| Compound | System | Method | Remark | Result |
|---|---|---|---|---|
| gas-phase reaction PMe2(SMe) → PMe2 + SMe | - | PBE0-D3(BJ) | not checked against measurements | bond dissociation enthalpy at 298 K 274.0 kJ mol⁻¹; reaction entropy at 298 K and 1 bar 164 J/(mol K) |
| the gas-phase reaction SbCl3(NHMe2) → SbCl3 + HNMe2 | - | CCSD(T)//PBE0-D3(BJ) | not checked against measurements | bond dissociation enthalpy at 298 K 58.8 kJ mol⁻¹ |
| gas-phase reaction PMe2Br → PMe2 + Br | - | ωB97M(2)//PBE0-D3(BJ) | - | bond dissociation enthalpy at 298 K 297.0 kJ mol⁻¹ |
| gas-phase reaction TeH(NEt2) → TeH + NEt2 | - | PBE0-D3(BJ) | not checked against measurements; spin-orbit coupling is treated only roughly | bond dissociation enthalpy at 298 K 155.8 kJ mol⁻¹; reaction entropy at 298 K and 1 bar 158 J/(mol K) |
| gas-phase reaction CI4 → CI3 + I | - | ωB97M-V//PBE0-D3(BJ) | - | bond dissociation enthalpy at 298 K 146.5 kJ mol⁻¹; free energy change ΔG for the reaction at 298 K, 1 bar 101 kJ mol⁻¹; free energy change ΔG for the reaction at 500 K, 1 bar 69 kJ mol⁻¹; free energy change ΔG for the reaction at 700 K, 1 bar 37 kJ mol⁻¹ |
| the gas-phase reaction TaHF4 → TaHF3 + F | - | ωB97M(2)//PBE0-D3(BJ) | - | bond dissociation enthalpy at 298 K 584.2 kJ mol⁻¹ |
| gas-phase reaction ZrCpBr3 → ZrCpBr2 + Br | - | r2SCAN-D4//PBE0-D3(BJ) | not checked against measurements | bond dissociation enthalpy at 298 K 393.5 kJ mol⁻¹ |
| the gas-phase reaction ZrCl4(thf) → ZrCl4 + THF | thf: tetrahydrofuran | r2SCAN-D4//PBE0-D3(BJ) | not checked against measurements | bond dissociation enthalpy at 298 K 84.1 kJ mol⁻¹ |
| gas-phase reaction SnH3(SiH3) → SnH2(SiH3) + H | - | ωB97M(2)//PBE0-D3(BJ) | - | bond dissociation enthalpy at 298 K 311.7 kJ mol⁻¹ |
| gas-phase reaction BMe2(NH2) → BMe(NH2) + Me | - | ωB97M(2)//PBE0-D3(BJ) | not checked against measurements | bond dissociation enthalpy at 298 K 439.6 kJ mol⁻¹ |
| gas-phase reaction BiH2Me → BiH2 + Me | - | PBE0-D3(BJ) | not checked against measurements | bond dissociation enthalpy at 298 K 202.2 kJ mol⁻¹; reaction entropy at 298 K and 1 bar 143 J/(mol K) |
| the gas-phase reaction TiCl4(PMe3) → TiCl4 + PMe3 | - | PBE0-D3(BJ) | not checked against measurements | bond dissociation enthalpy at 298 K 89.7 kJ mol⁻¹; reaction entropy at 298 K and 1 bar 160 J/(mol K) |
| the gas-phase reaction MoCl5 → MoCl4 + Cl | - | r2SCAN-D4//PBE0-D3(BJ) | - | bond dissociation enthalpy at 298 K 204.3 kJ mol⁻¹ |
| gas-phase reaction Ga(thd)3 → Ga(thd)2 + thd | thd: 2,2,6,6-tetramethyl-3,5-heptanedionato | ωB97M(2)//PBE0-D3(BJ) | not checked against measurements | bond dissociation enthalpy at 298 K 445.4 kJ mol⁻¹ |
| the gas-phase reaction ZnMe2 → ZnMe + Me | - | r2SCAN-D4//PBE0-D3(BJ) | the same calculation in ωB97M-V missed its lab check | bond dissociation enthalpy at 298 K 288.7 kJ mol⁻¹ |
| gas-phase reaction TiF4(AsH3) → TiF4 + AsH3 | - | r2SCAN-D4//PBE0-D3(BJ) | not checked against measurements | bond dissociation enthalpy at 298 K 11.8 kJ mol⁻¹ |